compound	space group	case	experiment	method	result
BaHf2ZrN4	R-3m	-	-	DFT (r2SCAN)	total magnetic moment per atom 0.00 Bohr magnetons per atom
MoO3	I23	(100) surface	MoO3 (Pnma): ionisation energy 9.5 eV	DFT (r2SCAN)	valence band maximum below the vacuum level 7.84 eV
sinhalite (MgAlBO4)	-	-	-	r2SCAN+rVV10	total magnetic moment per atom 0.00 Bohr magnetons per atom
MoIr2	C2/c	-	-	DFT (r2SCAN)	average volume per atom 14.5 Å³/atom